Computed values

[DFT-PBEsol] PbCu2Y in Fm-3m: theoretical band gap = 0.0 eV
[HSE06+D3(BJ)] Bi2S2Te in C2/m: theoretical band gap = 1.6 eV
[hybrid DFT (HSE06)] Cs2MoOF5 in I4mm, -3.6% biaxial strain in the (001) plane (remark: without LO-TO splitting): highest zone-center phonon frequency = 985 cm-1
[hybrid DFT (HSE06)] Zn2STe in P3m1, -2.4% biaxial strain in the (11-20) plane: lowest optical phonon at the zone centre (negative if imaginary) = 28.67 cm⁻¹
[WC] Hf3Si2 in P4/mbm, (001) in-plane biaxial strain of +0.5%: density of states within about 0.2 eV of the Fermi level = 0.728 states/eV per atom
[hybrid DFT (HSE06)] SnRaLiNaSe4 in I-4: theoretical band gap = 2.9 eV
[r²SCAN+D3(BJ)-ATM] TiAg2MgS4 in I-4: hole mass (harmonic mean over directions) = 1.105 m_e
[PET-OMat-S (machine-learned potential)] Ce3Ni2O6 in I4/mmm: bulk modulus = 137 GPa
[BLYP] Au2SiSe3 in Cmc21: theoretical smallest direct gap = 1.530 eV
[DFT (r2SCAN)] ordered Na0.5Li1.5BF5 in C2/m: volume = 11 Å³/atom
[DFT-PBEsol] Sc2InAlN4 in P2/m: theoretical smallest direct gap = 1.468 eV
[SevenNet-l3i5 (machine-learned potential)] CuPdCs2Cl6 in I4/mmm: formation energy = -1.2 eV/atom